Simulation summary

| Crystal | Space group | System | Functional | Result |
|---|---|---|---|---|
| AgAl(SO₄)₂ | #12 | (110) surface, terminated by a half layer of O, with S, a half layer of O and 2 O beneath | r²SCAN | shift of the outer O atoms toward the vacuum, relative to the slab midplane -0.01 Å |
| Mg₆Ga₂N | #225 | (111) surface, Mg₃Ga-terminated, with N beneath | r²SCAN | shift of the outer Mg atoms toward the vacuum, relative to the slab midplane -0.01 Å; shift of the outer Ga atoms toward the vacuum, relative to the slab midplane 0.11 Å |